Calculated properties

TiV2C2 (Immm) was studied in DFT (PBEsol), where its average volume per atom equals 10.8 A^3/atom.